[RPBE] isolated Ru adatom on Mo(110) whose top layer contains Mg at a fraction of 1/4 (remark: the same calculation in r2SCAN+rVV10 missed its lab check on metal adatoms; the added element's arrangement is assumed): adsorption energy from the free atom (negative if bound) = -5.842 eV
[PBE0-D3(BJ)//ωB97X-D3(BJ)] gas-phase electron-impact dissociative ionization e + InBrI → InI⁺ + Br + 2e (remark: not checked against measurements): thermochemical threshold energy at 0 K = 10.35 eV
[HSE] B20 ruthenium monosilicide, Ti interstitial defect (Tiᵢ) (remark: the guest may have taken a host atom's site): distance from the Ti atom to its nearest neighbour, Si (charge +2) = 2.42 Å
[LDA] Hf₀.₅Zr₀.₅O₂:(Gd,Ta) in the polar Pca2₁ phase, on 3.12% and 3.12% of cation sites respectively, stress-free, one quasi-random Hf15Zr15GdTaO64 cell (remark: not checked against measurements): mean optical permittivity = 5.34